First-principles data

Within GGA-PBEsol, wurtzite-type AlN with boron substituted on 4.17% of the cation sites ((0001) film at +2% biaxial strain, one quasi-random Al46B2N48 cell) (remark: not checked against measurements) is found to have a lattice parameter a of 3.153 Å and a unit-cell dimension along the c axis of 4.886 Å.